Simulation summary

Compound, Space group, Method, Result, expt.
LaHgI₃Br₂, No. 6, r²SCAN+rVV10, electron DOS mass 0.62 m₀; effective electron mass mn* in the direction of lowest mass 0.37 m₀; maximum directional electron effective mass 1.27 m₀; energy separation to the next conduction band at the CBM 0.48 eV; DOS effective mass md* for holes 3.85 m₀; hole effective mass in the lightest direction 0.57 m₀, -
ordered In₀.₂₅Ga₀.₅Al₀.₂₅Sb, No. 31, r²SCAN+rVV10, electron DOS mass 0.26 m₀; maximum directional electron effective mass 1.60 m₀; energy separation to the next conduction band at the CBM 0.11 eV; DOS effective mass md* for holes 0.48 m₀; hole effective mass in the heaviest direction 1.47 m₀; minimum energy separation to the next conduction band for states near the CBM 0.10 eV, -
CaMn2N2, P-3m1, r2SCAN, electron DOS mass 4.74 m₀; effective electron mass mn* in the direction of lowest mass 0.80 m₀; maximum directional electron effective mass 1.97 m₀; energy separation to the next conduction band at the CBM 1.38 eV; DOS effective mass md* for holes 1.41 m₀; hole effective mass in the lightest direction 0.56 m₀, -
Tl₂MgS₂, No. 164, r2SCAN, electron DOS mass 0.66 m₀; effective electron mass mn* in the direction of lowest mass 0.40 m₀; maximum directional electron effective mass 0.45 m₀; energy separation to the next conduction band at the CBM 1.74 eV; DOS effective mass md* for holes 0.92 m₀; hole effective mass in the lightest direction 0.18 m₀, -
KTlBi₂S₄, No. 10, r²SCAN+rVV10, electron DOS mass 0.23 m₀; effective electron mass mn* in the direction of lowest mass 0.19 m₀; maximum directional electron effective mass 0.40 m₀; energy separation to the next conduction band at the CBM 0.55 eV; DOS effective mass md* for holes 0.23 m₀; hole effective mass in the lightest direction 0.23 m₀, -
γ-indium sulphide, No. 164, r2SCAN, electron DOS mass 0.70 m₀; effective electron mass mn* in the direction of lowest mass 0.28 m₀; maximum directional electron effective mass 0.41 m₀; energy separation to the next conduction band at the CBM 3.17 eV; r2SCAN DOS effective mass of holes 6.02 m₀; hole effective mass in the lightest direction 0.41 m₀, -
ilmenite-type magnesium metastannate, -, r2SCAN, electron DOS mass 0.32 m₀; effective electron mass mn* in the direction of lowest mass 0.32 m₀; maximum directional electron effective mass 0.34 m₀; energy separation to the next conduction band at the CBM 3.30 eV; DOS effective mass md* for holes 8.98 m₀; hole effective mass in the lightest direction 2.45 m₀, -
BiBr₃ (bismuth tribromide), No. 71, r²SCAN+D4, electron DOS mass 1.43 m₀; minimum energy separation to the next conduction band for states near the CBM 2.01 eV; effective electron mass mn* in the direction of lowest mass 0.06 m₀; energy separation to the next conduction band at the CBM 2.19 eV; DOS effective mass md* for holes 2.41 m₀; closest approach in energy of the top valence band to the next lower band around the VBM 0.37 eV, -
BaYCuSe₃, No. 63, r²SCAN+rVV10, electron DOS mass 0.64 m₀; effective electron mass mn* in the direction of lowest mass 0.34 m₀; maximum directional electron effective mass 0.92 m₀; energy separation to the next conduction band at the CBM 0.77 eV; DOS effective mass md* for holes 0.81 m₀; hole effective mass in the lightest direction 0.40 m₀, -
half-Heusler yttrium palladium bismuthide, -, r²SCAN+rVV10, electron DOS mass 2.39 m₀; effective electron mass mn* in the direction of lowest mass 0.50 m₀; maximum directional electron effective mass 0.50 m₀; energy separation to the next conduction band at the CBM 1.90 eV; DOS effective mass md* for holes 0.58 m₀; hole effective mass in the lightest direction 0.20 m₀, -
GaGeP, No. 156, r2SCAN, electron DOS mass 0.31 m₀; effective electron mass mn* in the direction of lowest mass 0.13 m₀; energy separation to the next conduction band at the CBM 0.49 eV; DOS effective mass md* for holes 0.95 m₀; hole effective mass in the lightest direction 0.31 m₀; energy separation to the next band at the valence band maximum 0.00 eV, -
Ba₂MnS₃, No. 62, r²SCAN+rVV10, electron DOS mass 0.62 m₀; effective electron mass mn* in the direction of lowest mass 0.49 m₀; maximum directional electron effective mass 0.83 m₀; energy separation to the next conduction band at the CBM 0.41 eV; DOS effective mass md* for holes 4.33 m₀; hole effective mass in the lightest direction 2.93 m₀, -
LiCrS₂, No. 164, r²SCAN+rVV10, electron DOS mass 3.20 m₀; effective electron mass mn* in the direction of lowest mass 1.03 m₀; maximum directional electron effective mass 3.84 m₀; energy separation to the next conduction band at the CBM 0.09 eV; DOS effective mass md* for holes 3.88 m₀; hole effective mass in the lightest direction 1.06 m₀, -
brucite Mg(OH)2, P-3m1, r²SCAN+rVV10, electron DOS mass 0.45 m₀; effective electron mass mn* in the direction of lowest mass 0.44 m₀; maximum directional electron effective mass 0.50 m₀; energy separation to the next conduction band at the CBM 3.90 eV; DOS effective mass md* for holes 7.39 m₀; hole effective mass in the lightest direction 3.57 m₀, -
CaGa₂GeO₆, No. 14, r2SCAN, electron DOS mass 0.34 m₀; effective electron mass mn* in the direction of lowest mass 0.32 m₀; maximum directional electron effective mass 0.37 m₀; energy separation to the next conduction band at the CBM 2.42 eV; DOS effective mass md* for holes 4.26 m₀; hole effective mass in the lightest direction 2.87 m₀, -
Ag₂Hg₉Sb₄I₈, No. 81, r2SCAN, electron DOS mass 0.12 m₀; effective electron mass mn* in the direction of lowest mass 0.13 m₀; maximum directional electron effective mass 0.14 m₀; energy separation to the next conduction band at the CBM 1.25 eV; DOS effective mass md* for holes 1.99 m₀; hole effective mass in the lightest direction 1.88 m₀, -
LiGaBr₄ (lithium tetrabromogallate), No. 14, r²SCAN+rVV10, electron DOS mass 0.60 m₀; effective electron mass mn* in the direction of lowest mass 0.43 m₀; maximum directional electron effective mass 0.79 m₀; energy separation to the next conduction band at the CBM 0.36 eV; DOS effective mass md* for holes 7.47 m₀; hole effective mass in the lightest direction 2.46 m₀, -
ZnSe (zinc(II) selenide), -, r2SCAN, electron DOS mass 0.126 m₀; effective electron mass mn* in the direction of lowest mass 0.131 m₀; maximum directional electron effective mass 0.131 m₀; energy separation to the next conduction band at the CBM 4.54 eV; DOS effective mass md* for holes 2.012 m₀; hole effective mass in the lightest direction 0.669 m₀, "electron mass 0.17 m_e (zincblende, 300 K, density-of-states), hole mass 0.6 m_e (zincblende)"
Tl2GeAs2S6, P-3, r2SCAN, electron DOS mass 0.39 m₀; effective electron mass mn* in the direction of lowest mass 0.31 m₀; maximum directional electron effective mass 0.44 m₀; energy separation to the next conduction band at the CBM 1.62 eV; DOS effective mass md* for holes 4.87 m₀; hole effective mass in the lightest direction 0.88 m₀, -
SrMg₂N₂, No. 164, r2SCAN, electron DOS mass 0.52 m₀; effective electron mass mn* in the direction of lowest mass 0.36 m₀; maximum directional electron effective mass 0.49 m₀; energy separation to the next conduction band at the CBM 2.22 eV; DOS effective mass md* for holes 3.65 m₀; hole effective mass in the lightest direction 1.26 m₀, -
Mo2TeSe3, P3m1, r2SCAN, electron DOS mass 2.47 m₀; effective electron mass mn* in the direction of lowest mass 0.60 m₀; maximum directional electron effective mass 0.82 m₀; energy separation to the next conduction band at the CBM 0.71 eV; DOS effective mass md* for holes 1.46 m₀; hole effective mass in the lightest direction 0.98 m₀, -
KMnSb, No. 129, r²SCAN+rVV10, electron DOS mass 3.46 m₀; effective electron mass mn* in the direction of lowest mass 1.26 m₀; maximum directional electron effective mass 1.40 m₀; energy separation to the next conduction band at the CBM 0.44 eV; DOS effective mass md* for holes 3.58 m₀; hole effective mass in the lightest direction 0.51 m₀, -
SbAsTe₃, No. 156, r2SCAN, electron DOS mass 0.56 m₀; r2SCAN conduction-band effective mass in the lightest direction 0.11 m₀; largest principal electron effective mass (r²SCAN) 0.21 m₀; energy separation to the next conduction band at the CBM 0.46 eV; DOS effective mass md* for holes 0.52 m₀; hole effective mass in the lightest direction 0.24 m₀, -
MnBr₃ (manganese(III) bromide), No. 144, r²SCAN+rVV10, electron DOS mass 3.74 m₀; effective electron mass mn* in the direction of lowest mass 2.14 m₀; maximum directional electron effective mass 5.90 m₀; energy separation to the next conduction band at the CBM 0.33 eV; DOS effective mass md* for holes 0.84 m₀; hole effective mass in the lightest direction 1.22 m₀, -